HSE06 run on In2SeCl4 in No. 139 finished: mass density = 3.278 g/cm³, ⟨d_NN⟩ = 2.705 Å, a = 7.311 Å, c lattice constant = 8.537 Å, first-shell ⟨d⟩ at the Cl site = 2.445 Å
r2SCAN+rVV10 run on InGeSbSe4 in R3m finished: mass density = 5.849 g/cm³, ⟨d_NN⟩ = 2.715 Å, a = 3.971 Å, c lattice constant = 38.98 Å, mean In-site bond distance (CN = 6) = 2.775 Å
r2SCAN run on Co2WMo5 in No. 115 finished: mass density = 11.17 g/cm³, ⟨d_NN⟩ = 2.509 Å, a = 4.867 Å, c lattice constant = 4.905 Å, avg. distance from Mo to its 14 NNs = 2.836 Å, avg. distance from W to its 14 NNs = 2.833 Å
r2SCAN run on Al3PtHf3Si2 in No. 189 finished: mass density = 9.616 g/cm³, ⟨d_NN⟩ = 2.622 Å, a = 6.707 Å, c lattice constant = 3.846 Å, mean Pt-site bond distance (CN = 9) = 2.619 Å
r2SCAN run on BiAuCsRb in No. 40 finished: mass density = 6.115 g/cm³, ⟨d_NN⟩ = 3.183 Å, a = 7.340 Å, unit-cell parameter b = 7.969 Å, c lattice constant = 11.59 Å, mean Cs-site bond distance (CN = 15) = 4.217 Å
PBEsol run on Fe2YS3 in No. 164 (remark: not the ground state) finished: mass density = 4.964 g/cm³, ⟨d_NN⟩ = 2.507 Å, a = 3.686 Å, c lattice constant = 8.439 Å, mean Fe-site bond distance (CN = 6) = 2.490 Å
r2SCAN run on TlAgS in P-6m2 finished: mass density = 7.796 g/cm³, ⟨d_NN⟩ = 2.793 Å, a = 4.341 Å, c lattice constant = 4.493 Å, mean Tl-site bond distance (CN = 12) = 3.366 Å
r2SCAN run on Al4In2AsPSb4 in No. 8 finished: mass density = 4.510 g/cm³, ⟨d_NN⟩ = 2.608 Å, a = 22.57 Å, unit-cell parameter b = 4.310 Å, c lattice constant = 7.462 Å, β angle of the conventional unit cell = 109.3 deg